DFT results

r²SCAN+SOC predicts that Sn2MgBr6 (C2/m) has a spin-orbit-induced spin splitting in the valence band of 0.00 meV, a valence-band linear Rashba/Dresselhaus spin-splitting coefficient of 0.00 eV Å, a magnitude of the conduction-band spin splitting of 0.00 meV and a conduction band spin splitting parameter αc of 0.00 eV Å.
r²SCAN gives LaMgInSn (Pmmm) a reflectivity for light of wavelength 450 nm of 61 %, a reflectivity for light of wavelength 550 nm of 66 %, a reflectivity for light of wavelength 633 nm of 68 % and a reflectivity for light of wavelength 650 nm of 68 %.
r²SCAN+U shifted to the HSE06 gap predicts that FeSr3LiO6 (R-3c) has a refractive index at 589 nm (E ⊥ c) of 2.37 and a refractive index for 589 nm light polarised parallel to the c-axis of 2.41.
r²SCAN predicts that Pd2IrCa8 (Cm) has an electron occupation of the 5d subshell per iridium atom of 8.9, a barycentre of the filled part of the Ir 5d band referenced to the Fermi energy of -2.02 eV, an electron occupation of the 4d subshell per palladium atom of 9.7 and a barycentre of the filled part of the Pd 4d band referenced to the Fermi energy of -2.91 eV.
r²SCAN+U predicts that Cu2MnP2O8 (P1) has a magnetic moment per atom of 0.0 μB/atom.
r²SCAN gives GaBa3O5 (I4/mcm) a mean atoms-in-molecules (AIM) charge on Ba of 1.56 e, a mean atoms-in-molecules (AIM) charge on Ga of 1.81 e and a mean atoms-in-molecules (AIM) charge on O of -1.30 e.
r²SCAN+rVV10 gives PdSe2Cl6 (C2/c) a conduction-band density-of-states effective mass of 3.6 m0, an effective density of states in the conduction band at room temperature of 1.7e+20 cm^-3, an energy distance from the lowest conduction band to the next of 0.00 eV, a hole mass of 7.1 m0, a DOS effective mass m*_DOS (holes) of 10 m0 and a Nv at room temperature of 8.2e+20 cm^-3.
r²SCAN+U gives BiCoO(AsO4) (P-1) a 45 component of the elastic stiffness tensor in Voigt notation of 24.5 GPa, a 46 component of the elastic stiffness tensor in Voigt notation of 0.4 GPa and a 56 component of the elastic stiffness tensor in Voigt notation of 5.0 GPa.
r²SCAN+U+rVV10 gives CsPb2TiCl8 (P-1) an absolute local spin moment on Ti including SOC of 0.83 Bohr magnetons and a net μ_spin (SOC) of 1.00 μB per formula unit.
r²SCAN predicts that AgNbZr (P4/nmm) has an E_f of -0.1 eV/atom.
r²SCAN predicts that the 119Sn Mössbauer spectrum of LaRhCuSn2 (P4/nmm) has a mean isomer shift δ with respect to CaSnO3 or SnO2 of 1.70 mm/s.
r²SCAN gives NiFeHf4P2 (Pm) a logarithmic derivative of the magnetic moment with respect to volume of 2.06 and a B of 164 GPa.